With HSE06, we obtain for Si on Ga's site with added H near the interface of pseudomorphic Al0.25Ga0.75N on GaN(0001) (4.2 Å into the Al0.25Ga0.75N from interface 1, the Ga face, (0001), of GaN against Al0.25Ga0.75N) (remark: one site in one model; not checked against measurements) a hydrogen binding energy referenced to the isolated atom in the n-type limit (Fermi energy at the CBM of GaN, positive if favorable) of 1.15 eV.
Calculations on isolated Ti(ads) on biaxially strained Pt(111) (ε = −3%, compressive) with RPBE (remark: the same calculation in r2SCAN+rVV10 missed its lab check on metal adatoms) yield an adatom binding energy relative to the free atom (negative = bound) of -6.147 eV.
With ωB97M-V/SMD//B3LYP-D4, we obtain for the first intermediate in the aqueous oxidation of the Si-Si bond of Si(SiH3)(OH)2-SiH3 (a cluster model of silicon) by H2O2 (2 further explicit waters, etchant at 1 mol/L, multistep oxidation; at this point: adduct) a Wiberg bond index of the Si–Si bond to the leaving group of 0.90, an IAO charge on the central Si atom of 1.11 e and a leaving Si atom charge (IAO) of 0.29 e.
With PBEsol, we obtain for C migration by the vacancy mechanism in alpha-quartz GeO2 [P3121] (path: the lowest for long-range travel along one line, on O's site, paired with a vacancy of O, charge -2) (remark: a rival form or path lies close; not checked against measurements) a lowest principal component of the activation elastic dipole tensor, transition state minus the orientation average of the ground state (positive if the crystal expands) of -7.8 eV, a ΔP2 (ΔP1 ≤ ΔP2 ≤ ΔP3), principal values of the saddle-point elastic dipole minus the orientation-averaged ground-state dipole, positive = expansive of 4.7 eV and a highest principal value of the activation elastic dipole tensor (saddle point minus orientation-averaged ground state, positive for expansion) of 9.4 eV.